Simulation summary

Task: estimate the PBE result for a +1.6%-strained surface of NC–Si–S–Si–F dimers.
Answer: strain and steric energy penalty 0.61 eV per dimer

Q: What does PBE give for the H2N/Cl-terminated Si dimer (H2N–Si–Si–Cl)?
A: The strain and steric energy penalty is 0.03 eV per dimer and the ionisation energy is 4.74 eV.

Task: estimate the PBE result for the H3CO-Si-Si(NH)-OCH3 dimer configuration at ε = +1.5%.
Answer: strain and steric energy penalty 1.08 eV per dimer and ionisation energy 3.35 eV

Task: estimate the PBE result for the H-Si-NH-Si(O)(O)-SH dimer configuration with an applied strain of −1%.
Answer: strain and steric energy penalty 0.60 eV per dimer and ionisation energy 4.31 eV